Q: What does HSE give for Fe2LaSrO6 (space group R32)?
A: The magnetic moment is 0.9 μB per atom.

Q: What does PBE+D3(BJ) give for WVSSe3 (space group P3m1) ((0001)-plane biaxial strain: +3%)?
A: The magnetic moment is 0.2 μB per atom.

Task: estimate the LDA result for CrPI (space group P-6m2).
Answer: magnetic moment 0.8 μB per atom

Q: What does GGA-PBE give for Fe6NbGe6 (space group P6/mmm) (+4.5% shear, axes [1-100] and [0001])?
A: The magnetic moment is 0.9 μB per atom.

Task: estimate the WC result for NbFePb2O6 (space group Pmm2) (lattice fixed to that of Ba2FeNbO6).
Answer: magnetic moment 0.4 μB per atom

Task: estimate the GGA-PBE result for LiScCr2O4 (space group Pmmm).
Answer: magnetic moment 0.0 μB per atom

Q: What does GGA-PBE give for Mn (elemental manganese) (space group Im-3m)?
A: The magnetic moment is 0.8 μB per atom.

Task: estimate the GGA-PBEsol result for CuCo2Ru (space group Cm) ((100)-plane biaxial strain: -1.5%).
Answer: magnetic moment 0.8 μB per atom

Task: estimate the GGA-PBEsol result for CuNi4Co3 (space group P3m1).
Answer: magnetic moment 0.9 μB per atom

Q: What does GGA-PBEsol give for Cu3Co (space group R-3m) (-4.5% (11-20) biaxial strain, out-of-plane dimension fixed)?
A: The magnetic moment is 0.3 μB per atom.

Q: What does PBE+U give for CrAg5Si2O8 (space group C2)?
A: The magnetic moment is 0.2 μB per atom.

Task: estimate the LAK result for PtCoFe (space group Imm2) (uniaxially strained by +2% along [010]).
Answer: magnetic moment 1.8 μB per atom

Q: What does r²SCAN give for CoSrRbO3 (space group Cmce)?
A: The magnetic moment is 0.0 μB per atom.

Q: What does GGA-PBE give for PbCuCoFe (space group F-43m)?
A: The magnetic moment is 1.0 μB per atom.

Q: What does GGA-PBEsol give for Li3Mn2La (space group P6/mmm) (uniaxially strained by -1.2% along [1-100])?
A: The magnetic moment is 0.0 μB per atom.

Q: What does GGA-PBEsol give for Ni3Pd3CoMn (space group P-4m2)?
A: The magnetic moment is 1.1 μB per atom.

Q: What does r²SCAN give for ScTiCu2 (space group P4/mmm)?
A: The magnetic moment is 0.2 μB per atom.

When unstrained Fe0.5Ni0.5 (alloy, Fm-3m) is measured, the saturation moment per atom is 1.56 μB (single crystal, 300 K, disordered, volume magnetization).
Q: What does GGA-PBEsol give for L10 NiFe (space group P4/mmm) (-1.5% uniaxial strain along [001])?
A: The magnetic moment is 1.6 μB per atom.

Task: estimate the GGA-PBE result for CoLuGe3 (space group Cmmm).
Answer: magnetic moment 0.0 μB per atom

Task: estimate the PBE+U result for CrMnF5 (space group C2/c).
Answer: magnetic moment 1.1 μB per atom

Task: estimate the GGA-PBEsol result for Li2MnF6 (lithium hexafluoromanganate(IV)) (space group P42/mnm).
Answer: magnetic moment 0.3 μB per atom

Task: estimate the r²SCAN result for NiFeSbI (space group P3m1).
Answer: magnetic moment 0.5 μB per atom

Q: What does LAK give for Mn2LiNaS4 (space group Pm)?
A: The magnetic moment is 1.0 μB per atom.

Task: estimate the LDA result for VMoS2Se2 (space group P3m1).
Answer: magnetic moment 0.0 μB per atom

Q: What does GGA-PBE give for Ni5Fe (space group P-3m1)?
A: The magnetic moment is 0.9 μB per atom.

Task: estimate the mBJ result for Cu2CoSnS4 (space group Fmm2) (+2% uniaxial strain along [001]).
Answer: magnetic moment 0.0 μB per atom

Q: What does r²SCAN give for AlCrNiO4 (space group Imma)?
A: The magnetic moment is 0.0 μB per atom.

Task: estimate the GGA-PBEsol result for a sheet of Hf2V2S3Se5 (on the lattice of Hf2Sn2S3Se5).
Answer: magnetic moment 0.2 μB per atom

Q: What does LDA give for VTiO4 (space group Pc) ((001)-plane biaxial strain: +1.5%)?
A: The magnetic moment is 0.2 μB per atom.

Task: estimate the MS2 result for Pr2O3 (dipraseodymium trioxide) (space group P-3m1).
Answer: magnetic moment 0.8 μB per atom

Q: What does GGA-PBE give for In3Co4Au (space group P-6m2)?
A: The magnetic moment is 0.8 μB per atom.

Q: What does PBE+U give for Fe2YSrO5 (space group I4/mmm)?
A: The magnetic moment is 0.0 μB per atom.